| Crystal | Symmetry | Case | Method | Remark | Result |
|---|---|---|---|---|---|
| rutile TiO2 | P42/mnm | Mo on Ti's site, charge +1, spin 1/2, about Cs symmetry, nucleus: Ti with 6 O at 1.94 to 2.01 Å, 3.6 Å from the atom with the most spin, mean of 2 alike | PBEsol on HSE06 geometries | hardly checked against measurements for such a metal; its structure isn't quite that of the measured centre | ⁴⁷Ti isotropic hyperfine coupling constant -4.19 MHz; A_dip(⁴⁷Ti) (A∥ = A_iso + 2A_dip) -0.58 MHz |
| tetragonal SrTiO3 | I4/mcm | Al on Ti's site next to a vacancy of O, charge +2, spin 1/2, on the O site with 4 Sr and 2 Ti at a mean 2.49 Å, about C1 symmetry, nucleus: Ti with 6 O at 1.83 to 2.28 Å, 2.28 Å from the atom with the most spin, mean of 2 alike | HSE06 | some of the distortion may be the host's own | ⁴⁷Ti isotropic hyperfine coupling constant 0.77 MHz; A_dip(⁴⁷Ti) (A∥ = A_iso + 2A_dip) -0.29 MHz; e²qQ/h of ⁴⁷Ti 30.8 MHz; EFG asymmetry parameter η 0.26; Voronoi atomic spin population ρ -0.005 electrons; d-orbital spin population in the atom's PAW sphere -0.005 electrons |
| monoclinic HfO₂ | P2₁/c, no. 14 | Nᵢ-Ti(Hf) associate, charge +2, spin 1/2, about C1 symmetry, nucleus: Ti with 7 O at 1.88 to 2.22 Å and 1 N at 2.59 Å, part of the defect, 2.59 Å from the atom with the most spin | HSE06 | transition-metal guests' couplings missed their lab check | ⁴⁷Ti isotropic hyperfine coupling constant -2.54 MHz; A_dip(⁴⁷Ti) (A∥ = A_iso + 2A_dip) -0.37 MHz |